- RbH$_{2}$SeI (Pmma): r²SCAN (remark: doubtful) unit cell dimension c 6.251 Å
- K$_{6}$MnTe$_{4}$ (P6$_{3}$mc), neutral V$_{Te}$ center (8-fold site), supercell of 44 atoms: HSE06+SOC computed largest spacing between adjacent energy levels near the Fermi level 1.252 eV, computed E$_{LUMO}$ − E$_{HOMO}$ 0.767 eV, total spin moment per cell 19.99 μB, largest local spin magnetic moment μ$_{spin}$ 4.488 μB, largest single-atom μ$_{orb}$ (magnitude) 0.017 μB
- ordered Sn$_{0.375}$Ge$_{0.625}$ (P$\bar{4}$m2), neutral V$_{Ge}$ center (next to 4 Ge), Sn-rich case, periodic cell with 32 atoms: SevenNet-l3i5 (machine-learned potential) formation energy 1.1 eV
- RuRh$_{2}$ (I4/mmm): HISS DOS within ~0.2 eV of E$_{F}$ 0.686 states/eV per atom, average electron speed at the Fermi level 7.397 10⁵ m/s
- MgSc$_{2}$Sn$_{2}$ (P4/mbm), (100) face, 3.7 Å thin film: r²SCAN surface energy γ 1.2 J/m^2
- LuBiO3 (R3c), (11-20) surface, 5.9 Å film: HISS ionization potential 6.3 eV
- ordered SnTe$_{0.25}$S$_{1.75}$ (P3m1), isolated sheet, layer count 1: LDA cleaving energy 0.2 J/m^2
- Cd$_{2}$HgTe$_{3}$ (Cmc2$_{1}$): PET-OMAD-S (machine-learned potential) ΔE$_{mix}$ vs. P63mc HgTe and P63mc CdTe 2.916 meV/atom
- Sc$_{6}$Sn$_{2}$Ge (P31m), neutral Sn$_{Sc}$ center (12-fold site), 27-atom cell, chemical potentials of the pure elements: HSE06 (remark: doubtful: it includes the strain energy of another functional's geometry) formation energy 0.4 eV
- TbFe4Al8 (I4/mmm): GGA-PBEsol DOS within ~0.4 eV of E$_{F}$ 1.043 states/eV per atom, spin polarisation near the Fermi level -59.32 %, largest local spin magnetic moment μ$_{spin}$ 5.929 μB
- MnAu$_{4}$Ag (P4/mmm): WC (remark: not the ground state) magnetic moment 0.7 μB/atom
- SiO2 (P1), C substituting for O (site 3 of 8), 1 in 32: PBEsol+SOC total spin moment per cell 2.002 μB, largest local spin magnetic moment μ$_{spin}$ 0.834 μB, largest single-atom μ$_{orb}$ (magnitude) 0.000 μB
- NiAuIn$_{2}$ (P$\bar{3}$m1), (11$\bar{2}$0) face, 6.2 Å thin film: r²SCAN+SOC (remark: doubtful: it includes the strain energy of another functional's geometry) surface energy γ 1.0 J/m^2
- Cu$_{5}$Al$_{4}$ (I4/mmm), (110) face, 22.2 Å thin film: HISS (remark: doubtful: it includes the strain energy of another functional's geometry) surface energy γ 1.5 J/m^2
- AuZn$_{5}$ (P2$_{1}$/m), (010) face, 8.0 Å thin film: HSE12s (remark: doubtful: it includes the strain energy of another functional's geometry) surface energy γ 0.9 J/m^2
- V$_{2}$MoRuCN (C2): rev-vdW-DF2 (remark: doubtful: it includes the strain energy of another functional's geometry) ΔE$_{mix}$ vs. Imm2 Mo$_{3}$RuCN and Imm2 V$_{3}$RuCN -1.262 meV/atom
- ordered TaW$_{0.5}$Mo$_{0.5}$P$_{2}$ (P$\bar{6}$m2): HISS DOS within ~0.2 eV of E$_{F}$ 0.373 states/eV per atom
- LaCuO2 (P63/mmc), Co substituting for Cu, 1 in 8: HSE06 (remark: doubtful: it includes the strain energy of another functional's geometry) substitutional energy -0.3 eV
- FeCo$_{8}$ (I4/mmm), (100) face, 7.4 Å thin film: r²SCAN DOS within ~0.2 eV of E$_{F}$ 0.940 states/eV per atom, spin polarisation near the Fermi level -73.02 %, largest local spin magnetic moment μ$_{spin}$ 2.792 μB
- La$_{2}$Pt$_{3}$IrSn$_{4}$ (C222): r²SCAN+SOC DOS within ~0.4 eV of E$_{F}$ 0.546 states/eV per atom
- Cs$_{2}$Al$_{2}$P$_{2}$S (C2/m), (110) face, 11.2 Å thin film: TM electron affinity χ 1.2 eV
- Y$_{3}$Rh$_{2}$Sn (P4/mmm), (110) face, 9.5 Å thin film: r²SCAN mean nearest-neighbour distance 2.909 Å, distance between the top and bottom atomic planes of the slab 7.543 Å, min. internuclear distance 2.709 Å
- YCuP (P$\bar{6}$m2), (11$\bar{2}$0) face, 11.7 Å thin film: v2-sregTM E$_{vac}$ − E$_{F}$ 3.9 eV
- Ta$_{3}$Mo (I4/mmm), (100) face, 9.2 Å thin film: HSE06 (remark: doubtful: it includes the strain energy of another functional's geometry) surface energy γ 2.7 J/m^2
- KGeNO (Pca2$_{1}$), (100) face, 14.4 Å thin film: HISS+SOC computed lowest direct band-gap energy E$_{dir}$ 4.471 eV
- TiMo$_{3}$S$_{6}$Te$_{2}$ (P1), neutral V$_{S}$ center (site 5 of 6), supercell of 24 atoms: LDA DOS within ~0.4 eV of E$_{F}$ 0.547 states/eV per atom
- Sc2Pd3Sn2 (R3m), (11-20) surface, 4.5 Å film: r²SCAN E$_{vac}$ − E$_{F}$ 3.8 eV
- BaPdIn (C2/m), (001) face, 17.1 Å thin film: r²SCAN DOS within ~0.2 eV of E$_{F}$ 0.621 states/eV per atom
- Fe$_{5}$CoNi$_{4}$ (P4/m), (110) face, 7.9 Å thin film: r²SCAN+rVV10 magnetic moment 2.0 μB/atom
- yttrium orthoaluminate perovskite, Pb$_{Al}$ center, 1 in every 8 substituted: TASK total spin moment per cell 1 μB, largest local spin magnetic moment μ$_{spin}$ 0.317 μB
- SrHfP$_{2}$ (R3m), (11$\bar{2}$0) face, 7.6 Å thin film: HSE06 ionization potential 3.8 eV
- AuO (P2$_{1}$/c), (110) face, 10.9 Å thin film: GGA-PBEsol E$_{vac}$ − E$_{F}$ 6.3 eV